Computed values

Within r²SCAN, an O atom (neighbours Ga at 1.86 Å (which has 4 O), Zn at 1.89 Å (3 O), Ga at 1.99 Å (5 O); 2.43 Å from the defect) at interstitial H (charge 0; as H on metal; nearest metals Zn at 1.7 Å, Zn at 1.9 Å, Zn at 2.7 Å, In at 2.8 Å and Zn at 2.8 Å) in amorphous In-Ga-Zn oxide (In:Ga:Zn = 1:3:2) (remark: a learned potential made the glass; this form is never the stable one in HSE06) is found to have a N_s↑ − N_s↓ in the atom's PAW sphere of 0.003 electrons and an atomic p spin population (PAW sphere) of 0.088 electrons.
An In atom (neighbours O at 2.10, 2.12, 2.20 and 2.33 Å; nearest metal Zn at 3.15 Å; 2.35 Å from the defect) with the most spin in its sphere at an O vacancy holding one H (charge 0; as H on metal; the missing O was bonded to 1 In, 1 Ga and 1 Zn; nearest metals Ga at 1.9 Å, Zn at 2.3 Å, In at 2.3 Å, Zn at 2.7 Å and In at 3.2 Å) in a-InGaZnO4 (low density, 5.24 g/cc) was studied in r²SCAN (remark: a learned potential made the glass; it may ionize in a larger cell; this form is never the stable one in HSE06), where its N_s↑ − N_s↓ in the atom's PAW sphere equals 0.213 electrons, its atomic p spin population (PAW sphere) equals 0.084 electrons and its d-projected spin population within the atomic PAW sphere equals -0.002 electrons.
A Ga atom (neighbours O at 1.82, 1.88, 1.89 and 1.92 Å; nearest metal Ga at 3.15 Å; 4.19 Å from the defect) at an O vacancy (charge +1; the missing O was bonded to 3 Ga; nearest metals Ga at 1.8 Å, Ga at 1.8 Å, Ga at 2.8 Å, Ga at 3.1 Å and Ga at 3.6 Å) in amorphous Ga2O3 was studied in r²SCAN (remark: a learned potential made the glass; this form is never the stable one in HSE06), where its N_s↑ − N_s↓ in the atom's PAW sphere equals 0.003 electrons, its atomic p spin population (PAW sphere) equals 0.003 electrons and its d-projected spin population within the atomic PAW sphere equals 0.001 electrons.
An In atom (neighbours O at 2.10, 2.13, 2.15, 2.24 and 2.32 Å; nearest metal Ga at 3.04 Å; 2.23 Å from the defect) with the most spin in its sphere at an O vacancy (charge +1; the missing O was bonded to 2 In and 2 Zn; nearest metals Zn at 2.2 Å, In at 2.2 Å, In at 2.3 Å, Zn at 2.5 Å and Zn at 3.5 Å) in amorphous mixed oxide of indium, gallium and zinc in the atomic proportions 2:1:1 was studied in LAK on r2SCAN geometries (remark: a learned potential made the glass; it may ionize in a larger cell; this form is never the stable one in HSE06), where its N_s↑ − N_s↓ in the atom's PAW sphere equals 0.042 electrons, its atomic p spin population (PAW sphere) equals 0.024 electrons and its d-projected spin population within the atomic PAW sphere equals 0.005 electrons.
Within HSE06 on r2SCAN geometries, a Ga atom (neighbours O at 1.85, 1.85 and 1.88 Å; nearest metal Zn at 2.79 Å; 1.74 Å from the defect) with the most spin in its sphere at an O vacancy (charge +1; the missing O was bonded to 1 Ga and 2 Zn; nearest metals Zn at 1.7 Å, Ga at 1.7 Å, Zn at 2.3 Å, Zn at 2.6 Å and Ga at 3.3 Å) in amorphous In-Ga-Zn oxide (In:Ga:Zn = 1:3:6) (remark: a learned potential made the glass; this form is never the stable one in HSE06) is found to have a N_s↑ − N_s↓ in the atom's PAW sphere of 0.083 electrons, an atomic p spin population (PAW sphere) of 0.107 electrons and a d-projected spin population within the atomic PAW sphere of 0.009 electrons.
Within HSE06 on r2SCAN geometries, an In atom (neighbours O at 2.09, 2.10, 2.13, 2.15, 2.42 and 2.51 Å; nearest metal Ga at 3.09 Å; 2.32 Å from the defect) at an O vacancy (charge +1; the missing O was bonded to 2 In and 2 Ga; nearest metals In at 2.1 Å, Ga at 2.3 Å, In at 2.3 Å, Ga at 2.4 Å and In at 3.0 Å) in amorphous mixed oxide of indium, gallium and zinc in the atomic proportions 3:2:1 (remark: a learned potential made the glass; it may ionize in a larger cell; this form is never the stable one in HSE06) is found to have a N_s↑ − N_s↓ in the atom's PAW sphere of 0.006 electrons, an atomic p spin population (PAW sphere) of 0.000 electrons and a d-projected spin population within the atomic PAW sphere of 0.000 electrons.
Within r²SCAN, an In atom (neighbours O at 2.02, 2.09 and 2.16 Å; nearest metal In at 3.21 Å; 1.88 Å from the defect) with the most spin in its sphere at an O vacancy (charge +1; the missing O was bonded to 3 In; nearest metals In at 1.9 Å, In at 2.1 Å, In at 2.3 Å, In at 3.4 Å and In at 3.4 Å) in amorphous In-Ga-O with In:Ga = 2:1 (remark: a learned potential made the glass; this form is never the stable one in HSE06) is found to have a N_s↑ − N_s↓ in the atom's PAW sphere of 0.095 electrons, an atomic p spin population (PAW sphere) of 0.076 electrons and a d-projected spin population within the atomic PAW sphere of 0.005 electrons.
Within HSE06 on r2SCAN geometries, an In atom (neighbours O at 2.09, 2.11, 2.13 and 2.36 Å; nearest metal Ga at 3.09 Å; 1.88 Å from the defect) at an O vacancy (charge +1; the missing O was bonded to 1 In and 2 Ga; nearest metals Ga at 1.8 Å, In at 1.9 Å, Ga at 2.8 Å, Ga at 3.2 Å and Ga at 3.6 Å) in amorphous mixed oxide of indium, gallium and zinc in the atomic proportions 2:3:1 (remark: a learned potential made the glass; this form is never the stable one in HSE06) is found to have a N_s↑ − N_s↓ in the atom's PAW sphere of 0.075 electrons, an atomic p spin population (PAW sphere) of 0.060 electrons and a d-projected spin population within the atomic PAW sphere of 0.008 electrons.
Within LAK on r2SCAN geometries, an O atom (neighbours Ga at 1.87 Å (which has 4 O), Ga at 1.88 Å (4 O), Ga at 1.99 Å (4 O); 2.62 Å from the defect) at an O vacancy (charge +1; the missing O was bonded to 1 Ga and 2 Zn; nearest metals Ga at 1.8 Å, Zn at 2.1 Å, Zn at 2.3 Å, Zn at 3.2 Å and Ga at 3.4 Å) in amorphous Ga-Zn-O with Ga:Zn = 1:2 (remark: a learned potential made the glass; it may ionize in a larger cell; this form is never the stable one in HSE06) is found to have a N_s↑ − N_s↓ in the atom's PAW sphere of 0.012 electrons and an atomic p spin population (PAW sphere) of 0.050 electrons.
Within r²SCAN, an In atom (neighbours O at 2.11, 2.19, 2.20, 2.20, 2.21 and 2.62 Å; nearest metal Zn at 3.09 Å; 4.89 Å from the defect) at an O vacancy (charge +1; the missing O was bonded to 2 In and 2 Zn; nearest metals In at 2.3 Å, In at 2.3 Å, Zn at 2.7 Å, Zn at 3.1 Å and In at 3.7 Å) in amorphous In-Ga-Zn oxide (In:Ga:Zn = 2:1:2) (remark: a learned potential made the glass; it may ionize in a larger cell; this form is never the stable one in HSE06) is found to have a N_s↑ − N_s↓ in the atom's PAW sphere of 0.009 electrons, an atomic p spin population (PAW sphere) of 0.002 electrons and a d-projected spin population within the atomic PAW sphere of 0.000 electrons.
A Zn atom (neighbours O at 1.92, 1.93, 1.99 and 2.14 Å; H at 1.88 Å; nearest metal Zn at 2.64 Å; 1.88 Å from the defect) at interstitial H (charge 0; as H on metal; nearest metals Zn at 1.6 Å, Zn at 1.7 Å, Zn at 1.9 Å, Zn at 3.2 Å and Zn at 3.2 Å) in amorphous In-Ga-Zn oxide (In:Ga:Zn = 2:1:3) was studied in HSE06 on r2SCAN geometries (remark: a learned potential made the glass; the structure isn't a minimum in HSE06; this form is never the stable one in HSE06), where its N_s↑ − N_s↓ in the atom's PAW sphere equals -0.005 electrons, its atomic p spin population (PAW sphere) equals -0.003 electrons and its d-projected spin population within the atomic PAW sphere equals 0.025 electrons.
Within HSE06 on r2SCAN geometries, an O atom (neighbours In at 2.11 Å (which has 5 O), In at 2.17 Å (5 O), In at 2.28 Å (5 O), In at 2.33 Å (5 O); 2.75 Å from the defect) at an O vacancy (charge +1; the missing O was bonded to 4 In; nearest metals In at 2.0 Å, In at 2.2 Å, In at 2.3 Å, In at 3.0 Å and Ga at 3.2 Å) in amorphous In-Ga-O with In:Ga = 3:1 (remark: a learned potential made the glass; it may ionize in a larger cell; this form is never the stable one in HSE06) is found to have a N_s↑ − N_s↓ in the atom's PAW sphere of 0.009 electrons and an atomic p spin population (PAW sphere) of 0.047 electrons.
Within LAK on r2SCAN geometries, an H atom (nearest O at 0.968 and 2.16 Å; its O has Ga at 2.15 Å (which has 5 O), Ga at 2.17 Å (5 O), In at 2.31 Å (5 O)) at interstitial H (charge 0; as a hydroxyl; nearest metals Ga at 2.4 Å, Ga at 2.6 Å, In at 2.7 Å, In at 2.8 Å and Ga at 2.8 Å) in amorphous In-Ga-O with In:Ga = 1:1 (remark: a learned potential made the glass; this form is never the stable one in HSE06) is found to have a N_s↑ − N_s↓ in the atom's PAW sphere of -0.002 electrons.
A Ga atom (neighbours O at 1.84, 1.84, 1.85 and 1.87 Å; nearest metal Ga at 3.18 Å; 3.1 Å from the defect) at interstitial H (charge 0; as H on metal; nearest metals Zn at 1.7 Å, Zn at 2.0 Å, Ga at 3.0 Å, Ga at 3.1 Å and Ga at 3.1 Å) in amorphous Ga-Zn-O with Ga:Zn = 1:1 was studied in r²SCAN (remark: a learned potential made the glass; this form is never the stable one in HSE06), where its N_s↑ − N_s↓ in the atom's PAW sphere equals -0.001 electrons, its atomic p spin population (PAW sphere) equals 0.000 electrons and its d-projected spin population within the atomic PAW sphere equals 0.001 electrons.
A Zn atom (neighbours O at 1.98, 2.02, 2.03 and 2.26 Å; H at 1.71 Å; nearest metal Zn at 3.05 Å; 1.71 Å from the defect) at an O vacancy holding two H (charge +1; as two H on metals; the missing O was bonded to 1 In and 3 Zn; nearest metals Zn at 1.7 Å, In at 1.9 Å, Zn at 2.2 Å, Zn at 2.7 Å and In at 3.2 Å) in amorphous In-Zn-O with In:Zn = 1:2 was studied in HSE06 on r2SCAN geometries (remark: a learned potential made the glass; this form is never the stable one in HSE06), where its N_s↑ − N_s↓ in the atom's PAW sphere equals -0.001 electrons, its atomic p spin population (PAW sphere) equals 0.007 electrons and its d-projected spin population within the atomic PAW sphere equals 0.032 electrons.
Within LAK on r2SCAN geometries, a Zn atom (neighbours O at 1.90, 1.91 and 1.99 Å; H at 1.70 Å; nearest metal Zn at 2.78 Å; 1.7 Å from the defect) at an O vacancy holding two H (charge +1; as two H on metals; the missing O was bonded to 2 In and 2 Zn; nearest metals Zn at 1.8 Å, Zn at 2.4 Å, In at 2.5 Å, In at 2.6 Å and Zn at 2.7 Å) in amorphous In-Zn-O with In:Zn = 1:3 (remark: a learned potential made the glass; the structure isn't a minimum in HSE06; this form is never the stable one in HSE06) is found to have a N_s↑ − N_s↓ in the atom's PAW sphere of -0.013 electrons, an atomic p spin population (PAW sphere) of 0.009 electrons and a d-projected spin population within the atomic PAW sphere of 0.080 electrons.
Within HSE06 on r2SCAN geometries, an H atom (neighbours Ga at 1.69 Å (which has 3 O), Zn at 1.85 Å (3 O), Zn at 1.92 Å (3 O); nearest O at 2.55 and 2.73 Å) at an O vacancy holding one H (charge 0; as H on metal; the missing O was bonded to 1 Ga and 3 Zn; nearest metals Zn at 1.8 Å, Ga at 1.8 Å, Zn at 2.9 Å, Zn at 3.4 Å and Zn at 3.4 Å) in amorphous In-Ga-Zn oxide (In:Ga:Zn = 1:1:2) (remark: a learned potential made the glass; this form is never the stable one in HSE06) is found to have a N_s↑ − N_s↓ in the atom's PAW sphere of 0.001 electrons.
Within r²SCAN, an O atom (neighbours Zn at 1.91 Å (which has 3 O), Zn at 1.93 Å (3 O), Zn at 2.01 Å (3 O), Zn at 2.03 Å (4 O); 2.99 Å from the defect) at an O vacancy (charge +1; the missing O was bonded to 5 Zn; nearest metals Zn at 2.2 Å, Zn at 2.2 Å, Zn at 2.3 Å, Zn at 2.4 Å and Zn at 2.7 Å) in amorphous Ga-Zn oxide (Ga:Zn = 1:5) (remark: a learned potential made the glass; it may ionize in a larger cell; this form is never the stable one in HSE06) is found to have a N_s↑ − N_s↓ in the atom's PAW sphere of 0.009 electrons and an atomic p spin population (PAW sphere) of 0.039 electrons.
Within LAK on r2SCAN geometries, a Ga atom (neighbours O at 1.82, 1.86, 1.99 and 2.03 Å; nearest metal Ga at 2.81 Å; 1.82 Å from the defect) at an O vacancy (charge +1; the missing O was bonded to 3 Ga; nearest metals Ga at 1.6 Å, Ga at 1.8 Å, Ga at 2.1 Å, Ga at 3.2 Å and Ga at 3.9 Å) in amorphous In-Ga-O with In:Ga = 1:5 (remark: a learned potential made the glass; this form is never the stable one in HSE06) is found to have a N_s↑ − N_s↓ in the atom's PAW sphere of 0.032 electrons, an atomic p spin population (PAW sphere) of 0.048 electrons and a d-projected spin population within the atomic PAW sphere of 0.014 electrons.
Within HSE06 on r2SCAN geometries, an O atom (neighbours Zn at 2.00 Å (which has 4 O), In at 2.13 Å (5 O), In at 2.14 Å (6 O); H at 2.27 Å; 2.27 Å from the defect) at interstitial H (charge 0; as H on metal; nearest metals Zn at 1.9 Å, In at 2.1 Å, In at 2.4 Å, Zn at 2.8 Å and In at 3.3 Å) in amorphous mixed oxide of indium, gallium and zinc in the atomic proportions 3:1:2 (remark: a learned potential made the glass; the structure isn't a minimum in HSE06; this form is never the stable one in HSE06) is found to have a N_s↑ − N_s↓ in the atom's PAW sphere of 0.006 electrons and an atomic p spin population (PAW sphere) of 0.159 electrons.
Within LAK on r2SCAN geometries, a Ga atom (neighbours O at 1.85, 1.88, 1.89 and 1.96 Å; nearest metal Ga at 2.93 Å; 5.03 Å from the defect) at an O vacancy holding two H (charge +1; as H2; the missing O was bonded to 3 Ga; nearest metals Ga at 1.9 Å, Ga at 2.4 Å, Ga at 2.8 Å, Ga at 3.0 Å and Ga at 3.2 Å) in amorphous mixed oxide of indium, gallium and zinc in the atomic proportions 1:4:1 (remark: a learned potential made the glass; this form is never the stable one in HSE06) is found to have a N_s↑ − N_s↓ in the atom's PAW sphere of 0.003 electrons, an atomic p spin population (PAW sphere) of 0.002 electrons and a d-projected spin population within the atomic PAW sphere of 0.000 electrons.
Within LAK on r2SCAN geometries, a Zn atom (neighbours O at 1.96, 1.98, 2.01 and 2.12 Å; H at 1.76 Å; nearest metal Zn at 2.68 Å; 1.76 Å from the defect) at interstitial H (charge 0; as H on metal; nearest metals Zn at 1.7 Å, Zn at 1.8 Å, Zn at 2.9 Å, Zn at 3.2 Å and Zn at 3.2 Å) in amorphous In-Zn-O with In:Zn = 1:5 (remark: a learned potential made the glass; this form is never the stable one in HSE06) is found to have a N_s↑ − N_s↓ in the atom's PAW sphere of -0.009 electrons, an atomic p spin population (PAW sphere) of -0.003 electrons and a d-projected spin population within the atomic PAW sphere of 0.071 electrons.
An In atom (neighbours O at 2.05, 2.07, 2.09 and 2.13 Å; nearest metal In at 3.11 Å; 2.18 Å from the defect) at an O vacancy (charge +1; the missing O was bonded to 3 In; nearest metals In at 2.2 Å, In at 2.2 Å, In at 2.4 Å, Zn at 3.2 Å and Zn at 3.4 Å) in amorphous In-Zn-O with In:Zn = 1:1 was studied in HSE06 on r2SCAN geometries (remark: a learned potential made the glass; it may ionize in a larger cell; this form is never the stable one in HSE06), where its N_s↑ − N_s↓ in the atom's PAW sphere equals 0.045 electrons, its atomic p spin population (PAW sphere) equals 0.030 electrons and its d-projected spin population within the atomic PAW sphere equals 0.013 electrons.
Within LAK on r2SCAN geometries, a Ga atom (neighbours O at 1.90, 1.91 and 1.94 Å; H at 1.88 Å; nearest metal Zn at 2.77 Å; 1.88 Å from the defect) with the most spin in its sphere at an O vacancy holding one H (charge 0; as H on metal; the missing O was bonded to 3 Ga; nearest metals Ga at 1.8 Å, Ga at 1.9 Å, Ga at 2.8 Å, Ga at 2.9 Å and Zn at 3.4 Å) in amorphous Ga-Zn-O with Ga:Zn = 5:1 (remark: a learned potential made the glass; the structure isn't a minimum in HSE06; this form is never the stable one in HSE06) is found to have a N_s↑ − N_s↓ in the atom's PAW sphere of 0.098 electrons, an atomic p spin population (PAW sphere) of 0.082 electrons and a d-projected spin population within the atomic PAW sphere of 0.006 electrons.
An H atom (neighbours Zn at 1.68 Å (which has 4 O), In at 1.82 Å (5 O); nearest O at 2.45 and 2.65 Å) at an O vacancy holding one H (charge 0; as H on metal; the missing O was bonded to 1 In, 1 Ga and 1 Zn; nearest metals In at 2.0 Å, Zn at 2.1 Å, Ga at 2.5 Å, Ga at 3.2 Å and Zn at 3.5 Å) in amorphous mixed oxide of indium, gallium and zinc in the atomic proportions 1:2:1 was studied in HSE06 on r2SCAN geometries (remark: a learned potential made the glass; this form is never the stable one in HSE06), where its N_s↑ − N_s↓ in the atom's PAW sphere equals 0.002 electrons.
An In atom (neighbours O at 2.03, 2.04, 2.20, 2.22 and 2.30 Å; H at 2.19 Å; nearest metal Ga at 3.07 Å; 2.19 Å from the defect) at an O vacancy holding two H (charge +1; as two H on metals; the missing O was bonded to 1 In and 2 Ga; nearest metals Ga at 1.8 Å, In at 2.4 Å, In at 3.1 Å, Ga at 3.3 Å and Ga at 3.4 Å) in amorphous In-Ga-O with In:Ga = 1:2 was studied in HSE06 on r2SCAN geometries (remark: a learned potential made the glass; this form is never the stable one in HSE06), where its N_s↑ − N_s↓ in the atom's PAW sphere equals -0.004 electrons, its atomic p spin population (PAW sphere) equals -0.001 electrons and its d-projected spin population within the atomic PAW sphere equals 0.003 electrons.
A Ga atom (neighbours O at 1.81, 1.84, 1.86 and 1.86 Å; nearest metal Zn at 3.12 Å; 4.67 Å from the defect) at an O vacancy (charge +1; the missing O was bonded to 2 Ga and 1 Zn; nearest metals Zn at 1.6 Å, Ga at 1.7 Å, Ga at 3.1 Å, Ga at 3.3 Å and Ga at 3.3 Å) in amorphous Ga-Zn-O with Ga:Zn = 2:1 was studied in HSE06 on r2SCAN geometries (remark: a learned potential made the glass; this form is never the stable one in HSE06), where its N_s↑ − N_s↓ in the atom's PAW sphere equals 0.002 electrons, its atomic p spin population (PAW sphere) equals 0.002 electrons and its d-projected spin population within the atomic PAW sphere equals 0.001 electrons.
An In atom (neighbours O at 2.01, 2.19, 2.19, 2.20 and 2.47 Å; H at 1.95 Å; nearest metal Zn at 2.96 Å; 1.95 Å from the defect) at an O vacancy holding two H (charge +1; as two H on metals; the missing O was bonded to 4 In and 1 Zn; nearest metals Zn at 1.9 Å, In at 2.4 Å, In at 2.6 Å, In at 2.8 Å and In at 2.8 Å) in amorphous In-Zn-O with In:Zn = 5:1 was studied in LAK on r2SCAN geometries (remark: a learned potential made the glass; the structure isn't a minimum in HSE06; this form is never the stable one in HSE06), where its N_s↑ − N_s↓ in the atom's PAW sphere equals 0.010 electrons, its atomic p spin population (PAW sphere) equals 0.010 electrons and its d-projected spin population within the atomic PAW sphere equals 0.016 electrons.
An In atom (neighbours O at 2.11, 2.12, 2.13 and 2.15 Å; nearest metal In at 3.32 Å; 2.16 Å from the defect) with the most spin in its sphere at an O vacancy (charge +1; the missing O was bonded to 4 In; nearest metals In at 2.2 Å, In at 2.3 Å, In at 2.4 Å and In at 2.7 Å) in amorphous In-Ga-Zn oxide (In:Ga:Zn = 10:1:1) was studied in LAK on r2SCAN geometries (remark: a learned potential made the glass; it may ionize in a larger cell; this form is never the stable one in HSE06), where its N_s↑ − N_s↓ in the atom's PAW sphere equals 0.075 electrons, its atomic p spin population (PAW sphere) equals 0.056 electrons and its d-projected spin population within the atomic PAW sphere equals 0.003 electrons.